Simulation summary

| Crystal | Symmetry | System | Theory | Remark | Result |
|---|---|---|---|---|---|
| AuNi2Sn4 | R-3m | r²SCAN geometry | PBEsol + Boltzmann transport with a constant relaxation time | the same calculation in r2SCAN missed its lab check on Hall coefficients for a constant mean free path; the mean Hall coefficient's sign depends on the scattering that is assumed; so anisotropic that a polycrystal's value can lie far from the mean | ordinary weak-field Hall coefficient at 295 K (negative if electron-like) (field along a) 1.19 ×10⁻¹⁰ m³/C; ordinary weak-field Hall coefficient at 295 K (negative if electron-like) (field along c) 0.350 ×10⁻¹⁰ m³/C; ordinary weak-field Hall coefficient at 295 K (negative if electron-like) (averaged over directions) 0.908 ×10⁻¹⁰ m³/C |
| 2H-MoS2 | - | Ge_Mo, each chemical potential set to the energy per atom of the pure element | DFT-HSE06 | a hybrid suits this metal reservoir poorly; not checked against measurements | formation energy with Fermi level in mid gap 5.01 eV; most stable charge with Fermi level in mid gap -1 e; formation energy with Fermi level at valence band top (charge 0) 5.49 eV; formation energy with Fermi level at valence band top (charge -1) 5.74 eV; formation energy with Fermi level at valence band top (charge -2) 6.58 eV |
| gaseous BFCl | - | name: chlorofluoroboron | binary-encounter-Bethe (BEB) theory on Hartree-Fock orbitals with an ωB97M-V threshold | not checked against measurements | total electron-impact ionization cross section at 70 eV 5.49 Å²; total electron-impact ionization cross section at 100 eV 5.47 Å²; total electron-impact ionization cross section at 200 eV 4.49 Å²; total electron-impact ionization cross section at 500 eV 2.72 Å²; total electron-impact ionization cross section at 1000 eV 1.67 Å² |
| YAl3N4 | Cm | interstitial Cl, an ordered alloy | DFT-HSE06 | this charge state isn't settled | distance from the Cl atom to its nearest neighbour, N (charge +1) 1.69 Å; distance from the Cl atom to its nearest neighbour, N (charge 0) 2.21 Å; distance from the Cl atom to its nearest neighbour, Al (charge -1) 2.31 Å |
| SnFCl2 + Cl⁻ channel of DEA to gaseous SnFCl3 | - | - | CCSD(T)//ωB97X-D3(BJ) | not checked against measurements | thermochemical threshold energy at 0 K 0.09 eV |
| the reaction CH3CH2CH3* → CH3CH2CH2* + H* on Si-terminated C54-TiSi2(111) | - | - | harmonic transition-state theory on RPBE//rev-vdW-DF2 | - | log10 of the backward rate constant in s⁻¹ (300 °C, per site at unit coverages) 2.4; log10 of the reaction probability per collision from the gas (300 °C) -18.7 |
| ZrNi2Al5 | I4/mmm | r2SCAN structure | DFT-HSE06 | - | ballistic conductance per area (across the (001) plane) 0.316 ×10¹⁵ S/m²; ballistic conductance per area (across the (100) plane) 0.511 ×10¹⁵ S/m²; ballistic conductance per area (across the (110) plane) 0.518 ×10¹⁵ S/m²; ballistic conductance per area (across the (101) plane) 0.499 ×10¹⁵ S/m²; ballistic conductance per area (across the (111) plane) 0.512 ×10¹⁵ S/m² |
| In-Zn-O in the amorphous phase (In:Zn at. ratio 1:2) | - | Zn atom (bonded to 4 O at 1.88 to 2.05 Å), quenched structure 2, no defects | r2SCAN with semicore states | such values missed their lab check; a learned potential made the glass | quadrupole coupling C_Q of ⁶⁷Zn -26.7 MHz |
| amorphous In-Ga-Zn-O (In:Ga:Zn = 1:1:4) | - | Zn atom (bonded to 4 O; 3.31 Å from the defect) at an O vacancy holding two H (charge 0; as two H on metals; the missing O was bonded to 1 Ga and 2 Zn; nearest metals Zn at 1.8 Å, Zn at 1.9 Å, Ga at 2.4 Å, Zn at 3.3 Å and Ga at 3.3 Å) | DFT-r2SCAN | not checked against measurements; a learned potential made the glass; with the core hole its sign may differ | initial-state Zn 1s binding-energy shift (relative to its element's mean in the defect-free film) 0.39 eV; initial-state Zn 1s binding-energy shift (relative to the same atom without the defect) -0.13 eV |
| atomic N adsorbed on Al/Co-terminated CoAl(110) | - | - | optB88-vdW//rev-vdW-DF2 | the same calculation in rev-vdW-DF2 missed its lab check | formation energy (against NH3(g) and H2(g)) 0.01 eV |
| Cr(CO)6/Si(100)-(2×1)-Cl (one Cl bonded to each dimer atom) | - | non-dissociative adsorption, θ = 0.85 nm⁻² | HSE06-D3//r2SCAN+rVV10 | not checked against measurements | adsorption energy (negative if bound) -0.36 eV |
| gas-phase reaction HfF3Cl → HfF3 + Cl | - | - | a collision-limit estimate on CCSD(T)//PBE0-D3(BJ) | not checked against measurements | log10 of an upper bound on the high-pressure rate constant in s⁻¹ (200 °C) -39.5; log10 of an upper bound on the high-pressure rate constant in s⁻¹ (300 °C) -29.8; log10 of an upper bound on the high-pressure rate constant in s⁻¹ (400 °C) -22.9 |